1. corundum (aluminum oxide), Cd-for-Al substitution, in the q = -1 charge state: HSE06 (partly with r2SCAN force constants) + T-matrix (remark: not checked against measurements; the defect's scattering is probably a little low; a weak resonance can come from the cell's size) ν_res for phonon scattering 3.4 THz
2. the aqueous cleavage of the Si-H bond of Si(GeH3)(SiH3)2-H (a cluster model of SiGe) by HF, 3 further explicit waters, etchant at 1 mol/L, associative path: LC-ωPBE-D3(BJ)/SMD//B3LYP-D4 (remark: this method missed its lab check; the change with temperature is unreliable) log10 of the reaction rate per bond in 1/s from the Eyring equation at 80 °C with 1 M etchant -2.1
3. protolytic elimination of HCl from ScCl3 + HCOOH to form Sc(HCOO)Cl2 in the gas phase: ωB97X-D3(BJ) activation entropy at 298 K and 1 bar relative to the separated reactants on the singlet surface -160.9 J/(mol K), ZPE(TS) − ΣZPE(isolated reactants) for the singlet path -7.9 kJ/mol
4. gas-phase reaction InMe2(CH2Ph) → InMe2 + CH2Ph: r2SCAN-D4//PBE0-D3(BJ) (remark: not checked against measurements) DH_298 (bond dissociation enthalpy) 190.7 kJ/mol
5. the reaction Ru(CH2CHCHCH2)(PhEt)* → Ru(PhEt)* + CH2CHCHCH2* on Ru(0001) precovered with 7.5 H per nm², 1.59 nm² cell, PhEt: ethylbenzene: rev-vdW-DF2 (remark: the barrier may be far too high, as the path may not begin at the reactant's lowest pose; DFT didn't follow the whole path) breaking Ru-C bond distance at the TS 3.08 Å, ν‡ (magnitude of the imaginary frequency, fixed slab) 56 1/cm, net adsorbate charge at the transition state from Bader analysis -0.60 e, ZPVE correction to the forward barrier height -0.07 eV
6. w-aluminum nitride, Al vacancy, N↑ − N↓ equivalent to 2 μB at q = +1 and 3 μB at q = 0: r2SCAN + one-dimensional multiphonon theory with HSE06 coupling (remark: may be a broken-symmetry spin state; such values missed their lab check badly, and real capture can be far faster) hole capture cross section by direct multiphonon emission at 300 K for the defect in charge state 0 4.3e-15 cm²
7. polar orthorhombic (Pca2_1) ZrO2, Gd on 6.25% of cation sites, Ce on 3.12% of cation sites, compensating O vacancies on 1.56% of O sites, at zero stress, single quasirandom Zr29Gd2CeO63 supercell without domain walls, tensor axes: 1 long axis, 3 along P (P = 0 in fluorite): r2SCAN (remark: not checked against measurements) stiffness coefficient C11 328 GPa, stiffness coefficient C22 369 GPa, stiffness coefficient C33 368 GPa, stiffness coefficient C23 124 GPa, stiffness coefficient C13 106 GPa, stiffness coefficient C12 131 GPa
8. zinc-blende InP [F-43m], Mg on In's site: HSE06 dNN(Mg–P) at q = -1 2.51 Å, displacement of Mg from the lattice site in charge state -1 0.05 Å